Simulation summary

When GdBi3O6 (Pa-3) is calculated with r²SCAN+rVV10, the ΔH_f is -1.88 eV per atom.

We ran r²SCAN on Ta2MoN5 (C2) and found that its mean atomic volume is 12.4 Å³/atom.

We ran r²SCAN on VFe2B4 (Immm) and found that its largest atom-resolved magnetic moment is 2.16 Bohr magnetons, its magnetisation μ_0M is 0.00 T, its absolute value of the spin polarization at E_F is 0.00 % and its lowest energy among non-FM spin configurations, referenced to FM is -21.7 meV per magnetic atom.

We ran r²SCAN on delafossite AgScO2 and found that its ΔH_f is -2.50 eV per atom.

When molybdenum oxytrichloride (P-421m) (double counting: following, bands: pbesol, kelvin: 600) is calculated with PBEsol+DMFT at 600 K, the magnetic-ion contribution to the states at the poorer edge of that gap is 64 %.

We ran r²SCAN+rVV10 on Cu5Te2F (P-1) and found that its ρ is 7.05 g/cc, its decomposition energy (negative if stable) is 41 meV per atom, its crystal binding energy relative to isolated atoms is 3.68 eV per atom and its density of states at the Fermi level is 0.23 per eV per atom.

We ran r²SCAN+rVV10 on BiTa2S7 (P-1) and found that its ΔH_f is -0.77 eV per atom.

We ran r²SCAN+rVV10 on Na2MgSc2Te5 (P3m1) (remark: the crystal is unstable) and found that its reaction energy for loss of solid Te is 1.86 eV per Te atom.